Calculated properties

crystal & space group & method & lowest photon energy with direct absorption coefficient α_dir ≥ 1 μm⁻¹ [eV] & calculated absorption onset energy minus bandgap [eV] & lowest photon energy with direct absorption coefficient α_dir ≥ 10 μm⁻¹ [eV] & 589 nm absorption coefficient due to k-conserving transitions [per μm] & ideal solar cell efficiency η (thickness L = 0.5 μm, direct absorption) [%] \\
\hline
K2U2O7 & P21/c & r²SCAN shifted to the HSE06 gap + SOC & 3.47 & 0.37 & 4.09 & 0.00 & 1.6 \\
silver tetracyanoaurate(III) (AgAu(CN)4) & P2/c, monoclinic & r²SCAN shifted to the HSE06 gap & 4.21 & 0.14 & 4.31 & 0.00 & 0.0 \\